| Compound | Space group | Case | Theory | Remark | Total magnetic moment per atom [Bohr magnetons per atom] | observed |
|---|---|---|---|---|---|---|
| hcp Ni | P63/mmc | - | r2SCAN-L | - | 0.66 | Ni (fcc, Fm-3m): saturation moment per atom = 0.61 μB (0 K) |
| In<sub>3</sub>TiC<sub>3</sub> | P6<sub>3</sub>/mmc, no. 194 | in the unit cell of ScIn<sub>3</sub>C<sub>3</sub> | HISS | - | 0.14 | - |
| VTiZr<sub>2</sub>S<sub>8</sub> | P-3m1, no. 164 | P = 4 GPa | r2SCAN+D3(BJ) | - | 0.09 | - |
| trichromium silicide | Fm-3m, no. 225 | - | LDA | - | 0.17 | - |
| AlCuCoRu | P4mm, no. 99 | sheared by +6.75% between the [001] and [110] axes | rev-vdW-DF2 | - | 0.37 | - |
| Co<sub>2</sub>Ir<sub>3</sub>Mo | P-6m2, no. 187 | - | HLE17 | - | 0.73 | - |
| Mn<sub>6</sub>MgSe<sub>5</sub>Te<sub>2</sub> | R3m, no. 160 | - | r2SCAN | - | 2.14 | - |
| Na2AlNiO4 | P2/m | - | r2SCAN0 | not the ground state | 0.00 | - |
| tetramanganese nitride | Pm-3m, no. 221 | - | BLYP | doubtful | 0.30 | saturation moment per atom = 0.192 μB (0 K) |
| Fe2RuNi2Cu | C2 | spins up-up-down | BEEF-vdW | - | 0.28 | - |
| MnZrTe<sub>4</sub> | P-3m1, no. 164 | - | HSE06 | - | 0.51 | - |
| NaAgBaMnV2O8 | P3m1 | - | rMS-RPBEl | - | 0.36 | - |
| Ti4TaCrSi4 | P3m1 | - | GAM | - | 0.30 | - |
| VZrS<sub>2</sub>Se<sub>2</sub> | P-6m2, no. 187 | - | HSE06 | - | 0.18 | - |
| CrMo<sub>2</sub>HfN<sub>4</sub> | P-6m2, no. 187 | P-6m2 configuration, 14% heteroatomic pairs | r2SCAN | - | 0.35 | - |
| ZnNiCo<sub>2</sub>Mg<sub>4</sub> | R-3m, no. 166 | - | HSE03 | - | 0.42 | - |
| MoNbBa<sub>2</sub>O<sub>6</sub> | Fm-3m, no. 225 | - | WC | not the ground state | 0.02 | - |
| NiGeO<sub>3</sub> | R32, no. 155 | R32 configuration, 75% heteroatomic pairs | Hartree-Fock | - | 0.40 | - |
| Ga<sub>3</sub>Mn<sub>2</sub> | P4/m, no. 83 | magnetic ordering: ferromagnetic | PBEsol | - | 0.97 | - |
| InPd<sub>2</sub>Mn | Fm-3m, no. 225 | +2% equibiaxial strain in (001) | HISS | - | 1.20 | - |
| Ru<sub>2</sub>VTi<sub>3</sub>Si<sub>4</sub> | Amm2, no. 38 | uniaxial strain ∥ [010]: +3% | r2SCAN | - | 0.12 | - |
| Ir<sub>3</sub>Fe<sub>2</sub> | C2/m, no. 12 | 120° spin spiral | WC | - | 0.00 | - |
| Ni<sub>2</sub>Ba<sub>3</sub>Ge<sub>4</sub>O<sub>14</sub> | C2, no. 5 | - | PBE+U | - | 0.09 | - |
| Co<sub>2</sub>SrO<sub>3</sub> | Cmmm, no. 65 | sheared by +2.25% between the [001] and [010] axes | r2SCAN | doubtful | 0.45 | - |